Calculated properties

bare NiAl(110), F atom (bonded to 2 Al of the surface) of reacted WF6 (split into F5W (on Al and Ni) and F (on Al)), coverage 1.08 per nm² by r²SCAN ΔSCF on r²SCAN+rVV10 geometries (remark: its lab check passed, but had no case like this; other products may be lower) => F 1s XPS peak position on a Fermi-referenced binding-energy scale calibrated with one measured line 684.91 eV
bare NiSi(010), in the setting Pnma, whose b is the shortest axis, F atom (bonded to Si of the surface) of adsorbed atomic F, coverage 0.89 per nm² by RPBE ΔSCF on r²SCAN+rVV10 geometries (remark: its lab check passed, but had no case like this; the thin slab distorts; the surface is metastable, as it has a lower form) => F 1s XPS peak position on a Fermi-referenced binding-energy scale calibrated with one measured line 685.03 eV
bare RuAl(110) surface, F atom (bonded to W, and to Ru of the surface) of intact adsorbed WF6, adsorption density 1.00 nm⁻² by PBEsol ΔSCF on r²SCAN+rVV10 geometries (remark: its lab check passed, but had no case like this; partly dissociated, with a bond stretched by over 18%; at best metastable, as a reacted form is lower) => F 1s XPS peak position on a Fermi-referenced binding-energy scale calibrated with one measured line 684.66 eV
(2×1)-reconstructed Si(100) surface with each dimer atom capped by one F, surface F atom (bonded to Si, and to Al of the adsorbate; level with the adsorbate-free surface's top heavy atom) beside reacted AlMe2Cl (split into CH3AlClF (with F from the slab, on F) and CH3 (on Si)), adsorption density 0.85 nm⁻² by HSE06 ΔSCF on r²SCAN+rVV10 geometries (remark: its lab check passed, but had no case like this; other products may be lower) => E_B(F 1s) (adsorbate-free surface E_vac = 0, calibrated to one experimental line) 693.31 eV
non-crystalline InGaZnO₄ carrying 6.9 OH per nm² of surface, F atom (bonded to Zn and Ga of the surface) of reacted NF3 (split into FNO (with O from the slab, with no bond to the surface), F (on Ga and Zn) and F (on Ga)), adsorption density 0.86 nm⁻² by r²SCAN ΔSCF on r²SCAN+rVV10 geometries (remark: its lab check passed, but had no case like this; one small patch, and a learned potential made the glass; the surface is metastable, as it has a lower form; other products may be lower) => E_B(F 1s) (adsorbate-free surface E_vac = 0, calibrated to one experimental line) 689.88 eV
α-cristobalite SiO2(101) with 2.4 OSiMe3 and 2.4 OH per nm², F atom (in C5H2F6O2; bonded to C; one of 6 alike) of reacted hexafluoroacetylacetone (enol) (turned into C6H5F6O2 (with CH3 from the slab, on Si)), coverage 0.61 per nm² by r²SCAN ΔSCF on r²SCAN+rVV10 geometries (remark: its lab check passed, but had no case like this; one of several forms of this termination; other products may be lower) => E_B(F 1s) (adsorbate-free surface E_vac = 0, calibrated to one experimental line) 693.02 eV
HfO₂(1̄11) (monoclinic, fluorinated, F coverage 18.3 nm⁻²), surface F atom (bonded to 2 Hf; 1.1 Å below the adsorbate-free surface's top heavy atom; one of 2 alike) beside intact adsorbed SiMe3Cl, adsorption density 0.76 nm⁻² by PBEsol ΔSCF on r²SCAN+rVV10 geometries (remark: its lab check passed, but had no case like this; the surface is metastable, as it has a lower form; a bond of the surface opens) => E_B(F 1s) (adsorbate-free surface E_vac = 0, calibrated to one experimental line) 692.70 eV
Ru(0001), with a quarter layer of O in hcp hollows (2×2), F atom (bonded to Ta, and to Ru of the surface) of intact adsorbed TaF5, coverage 0.99 per nm² by RPBE ΔSCF on r²SCAN+rVV10 geometries (remark: its lab check passed, but had no case like this) => F 1s XPS peak position on a Fermi-referenced binding-energy scale calibrated with one measured line 684.45 eV
hydroxylated α-Al2O3(0001), with 15.3 bridging OH per nm², F atom (bonded to Sn; accepting 2 H bonds from O; one of 2 alike) of intact adsorbed SnF4, coverage 0.73 per nm² by HSE06 ΔSCF on r²SCAN+rVV10 geometries (remark: its lab check passed, but had no case like this; at best metastable, as a reacted form is lower; a bond of the surface opens) => E_B(F 1s) (adsorbate-free surface E_vac = 0, calibrated to one experimental line) 688.30 eV
Si-terminated bare CoSi₂(111) surface (outermost trilayer Si-Co-Si), F atom (bonded to Si of the surface) of reacted SiF4 (split into F3Si (on Co) and F (on Si)), adsorption density 0.91 nm⁻² by PBEsol ΔSCF on r²SCAN+rVV10 geometries (remark: its lab check passed, but had no case like this; other products may be lower) => F 1s XPS peak position on a Fermi-referenced binding-energy scale calibrated with one measured line 684.48 eV
AlN(101̄0) with coadsorbed NH₂ and H, one on each first-layer Al and N atom, respectively, F atom (in F5W; bonded to W) of the adsorbed product of the step N-H* + WF6 → N-WF5* + HF, adsorption density 1.08 nm⁻² by PBEsol ΔSCF on r²SCAN+rVV10 geometries (remark: its lab check passed, but had no case like this; the product may have lower forms) => E_B(F 1s) (adsorbate-free surface E_vac = 0, calibrated to one experimental line) 687.35 eV
NH₂/NH-terminated a-Si₃N₄ (4.3 NH₂ nm⁻², 4.3 NH nm⁻²), F atom (in F5Mo; bonded to Mo; F-Mo 1.88 Å; one of 4 alike) of reacted MoF6 (split into F5Mo (on N) and F (on Si)), adsorption density 0.86 nm⁻² by PBEsol ΔSCF on r²SCAN+rVV10 geometries (remark: its lab check passed, but had no case like this; one small patch, and a learned potential made the glass; the surface is metastable, as it has a lower form; other products may be lower) => E_B(F 1s) (adsorbate-free surface E_vac = 0, calibrated to one experimental line) 688.79 eV
bare Co(0001), F atom (bonded to 3 Co of the surface; one of 3 alike) of reacted NF3 (split into N (on Co) and 3 × F (on Co)), coverage 1.19 per nm² by RPBE ΔSCF on r²SCAN+rVV10 geometries (remark: its lab check passed, but had no case like this; other products may be lower) => F 1s XPS peak position on a Fermi-referenced binding-energy scale calibrated with one measured line 683.72 eV
bare Mo(110), F atom (bonded to Hf) of intact adsorbed HfF4, coverage 0.89 per nm² by RPBE ΔSCF on r²SCAN+rVV10 geometries (remark: its lab check passed, but had no case like this) => F 1s XPS peak position on a Fermi-referenced binding-energy scale calibrated with one measured line 684.63 eV
clean Cu(111), F atom (bonded to I, and to Cu of the surface; F-I 2.13 Å, F-surface Cu 2.12 Å; one of 2 alike) of intact adsorbed IF5, adsorption density 1.14 nm⁻² by r²SCAN ΔSCF on r²SCAN+rVV10 geometries (remark: its lab check passed, but had no case like this; partly dissociated, with a bond stretched by over 18%) => F 1s XPS peak position on a Fermi-referenced binding-energy scale calibrated with one measured line 683.27 eV
amorphous Al2O3 on amorphous In3GaZn2O8, added F atom (bonded to 1 In at 2.11 Å; 2.6 Å into the amorphous In3GaZn2O8 from the interface) at an O vacancy with added F (charge +1; 2.6 Å into the amorphous In3GaZn2O8 from the interface) in a stack by r²SCAN ΔSCF on HSE06 geometries (remark: atoms' shifts narrowly missed their lab check; one small model of the interface) => F 1s photoelectron binding energy E_b (from the a-In₃GaZn₂O₈ valence-band top, scale anchored to one experimental line) 684.18 eV